rev-vdW-DF2 predicts that solid Ga2(C12H26N2O2)2(Me)2 (C12H26N2O2 has SMILES CN(C)CCN(CC(C)(C)[O-])CC(C)(C)[O-]) (molecular crystal, space group P21/c, Z = 2 in the primitive cell, hypothetical structure based on the Al analogue) has a mean bond length ⟨d(Ga–O)⟩ of 1.957 Å, a mean bond length ⟨d(Ga–C)⟩ of 1.969 Å, a mean bond length ⟨d(Ga–N)⟩ of 2.342 Å, a smallest intermolecular H–H separation of 2.14 Å, a minimum intermolecular N–H distance of 2.62 Å and a minimum intermolecular C–H distance of 2.84 Å.